We ran transition-state theory on r2SCAN+rVV10 (no better than guessing on published processes) on the initial uptake of bis(ethylbenzene)molybdenum with no inhibitor on TiN(111) with a full O layer on the sites of the next N layer and one third of the O terminated by H, versus amorphous SiO2 (4.1 OH/nm²) (partial pressure of the precursor: 10 Pa) (remark: this method missed its lab check on sticking probabilities; first steps on ideal surfaces, not a film's selectivity; one patch of a glass that a learned potential made; the limits are for a further step that takes 1 s or no time; the slab has a lower form; this approach missed its lab check on selectivity; uptake on SiO2 is rough) and found that its lower limit of log10 of the uptake rate on oxidised TiN over that on SiO2 (150 °C) is -7.7, its lower limit of log10 of the uptake rate on oxidised TiN over that on SiO2 (250 °C) is -6.1, its lower limit of log10 of the uptake rate on oxidised TiN over that on SiO2 (350 °C) is -5.0, its upper limit of log10 of the uptake rate on oxidised TiN over that on SiO2 (150 °C) is 7.4, its upper limit of log10 of the uptake rate on oxidised TiN over that on SiO2 (250 °C) is -2.3 and its upper limit of log10 of the uptake rate on oxidised TiN over that on SiO2 (350 °C) is 0.4.